Computed values

Calculations on Bi4Ta2O11 (space group P-1, no. 2) with HSE yield a calculated minimum direct energy gap of 4.14 eV, a calculated energy gap including spin-orbit interaction of 3.76 eV, a crystallographic density Dx of 9.16 g/cm3 and an energy relative to competing phases of -1 meV atom⁻¹. As measured, Bi4Ta2O11 (phase not stated) has a density of 9.306 g/cm³ (from XRD lattice parameters). With HSE, we obtain for Cs2PbW3O12 (space group R32) a calculated minimum direct energy gap of 4.05 eV. Calculations on Li12Mg5Zn4S15 (space group Imm2, no. 44) with HSE yield a calculated minimum direct energy gap of 3.92 eV. Calculations on NbRuAs (space group F-43m, no. 216) with HSEsol yield a calculated minimum direct energy gap of 2.47 eV, a calculated energy gap including spin-orbit interaction of 0.96 eV, a crystallographic density Dx of 8.86 g/cm3 and an energy relative to competing phases of 7 meV atom⁻¹. With HSE, we obtain for Cd5(BO3)2F4 (space group P2_1/c, no. 14) a calculated minimum direct energy gap of 3.60 eV, a calculated energy gap including spin-orbit interaction of 3.54 eV, a crystallographic density Dx of 5.72 g/cm3 and an energy relative to competing phases of 6 meV atom⁻¹. With HSE, we obtain for zinc tin nitride (space group Pmc2_1, no. 26) a calculated minimum direct energy gap of 1.30 eV and a calculated energy gap including spin-orbit interaction of 1.30 eV. Calculations on Mg2TaBO6 (space group Pnma, no. 62) with HSE yield a calculated minimum direct energy gap of 6.09 eV and a calculated energy gap including spin-orbit interaction of 5.91 eV. With HSE, we obtain for nitrogen tetroxide (space group P2_1/c, no. 14) a calculated minimum direct energy gap of 4.28 eV.